compound & space group & system & functional & remark & result \\
\hline
(101)-oriented α-cristobalite SiO$_2$ with 4.9 single surface silanol groups per square nanometer & - & etch step (*O)SiF3 + ClF3(g) → *OClF2 + SiF4(g) (ClF3 breaking the last Si-O back bond; once the site has reacted with 2 HF), 1.63 nm² cell & HSE06-D3(BJ)//r2SCAN+rVV10 & not checked against measurements; a better way to the gas may need less & desorption energy E$_{des}$ of the volatile product 0.21 eV \\
Mo$_3$Al & Pm$\bar{3}$n, no. 223 & Cr3Si-type structure, in shear on (011) along [100], other stresses relaxed & r²SCAN & - & relative volume change at 21% shear strain 1.7 %; relative volume change at 24.5% shear strain 2.3 %; relative volume change at 28% shear strain 3.0 %; relative volume change at 31.5% shear strain 3.8 %; relative volume change at 35% shear strain 4.6 % \\
H diffusion along the coincidence interface of Cu(111) with N-terminated WC-type TaN(0001) & - & matched at 4:3 surface cells, rotated by 30°, TaN strained by -0.6% and -0.6% & PBEsol & the same calculation in r2SCAN missed its lab check; an idealized interface & Q along [$\bar{1}$01] (formation + migration) 0.81 eV; Q along [1$\bar{2}$1] (formation + migration) 0.81 eV; activation energy in the easiest direction minus the bulk value 0.41 eV; ΔQ + E$_{seg}$ for the direction of lowest activation energy, with ΔQ = Q$_{gb}$ − Q$_{bulk}$ -0.02 eV \\
stibnite Sb2S3 & Pnma & Sn on Sb's site, on the 4c site with 5 S neighbours at a mean 2.70 Å & r2SCAN+rVV10 with HSE06 band edges & such peaks were too low in GaN; this method missed its lab check on levels & luminescence peak if a centre of charge 0 captures an electron radiatively 0.80 eV \\
MgO & Fm-3m & Ti on Mg's site next to a vacancy of O, charge -1, spin 3/2, about C4v symmetry, nucleus: Mg with 5 O at 2.12 to 2.13 Å, 3.92 Å from the atom with the most spin & HSE06 & the isotropic part lacks core polarization & isotropic hyperfine constant a(²⁵Mg) 5.35 MHz; ²⁵Mg axial hyperfine parameter b (A∥ = a + 2b) 0.17 MHz \\
ZnEt2 adsorbed on amorphous Ta2O5 with 4.7 OH per nm² & - & coverage 0.79 per nm², intact & r2SCAN+rVV10 & not checked against measurements; one small patch, and a learned potential made the glass; the surface is metastable, as it has a lower form & E$_{ads}$ (negative for stable adsorption) -0.99 eV \\
clean NiSi(010) (Pnma setting, b the shortest axis) & - & surface Ni atom (bonded to 4 Si, and to N of the adsorbate; 0.4 Å above the adsorbate-free surface's top heavy atom) beside intact adsorbed HfCp(NMe2)3, coverage 0.44 per nm² & RPBE ΔSCF on r2SCAN+rVV10 geometries & its lab check passed, but had no case like this; the thin slab distorts; the surface is metastable, as it has a lower form & Ni 2p3/2 binding energy shift relative to the substrate peak -0.67 eV \\
w-AlN & - & Ti substituting for Al complexed with Zr substituting for Al, charge -1, spin 1/2, about Cs symmetry, nucleus: Zr with 5 N at 2.09 to 2.59 Å, part of the defect and with the most spin & r2SCAN on HSE06 geometries & hardly checked against measurements for such a metal; the ground state is unsure; much of the isotropic part may be the PAW potential's error; the isotropic part is numerically unsure by about 3 MHz; the orbital term is left out, and may be large; the isotropic part lacks core polarization; in a test radical the isotropic part was over 25% off the all-electron value & isotropic component of the ⁹¹Zr hyperfine tensor 6.05 MHz \\